DFT results

1. trigonal Bi<sub>2</sub>Pt<sub>2</sub>Te<sub>5</sub> (P-3m1): LDA lowest optical phonon frequency at Γ (imaginary shown as negative) 30.79 cm-1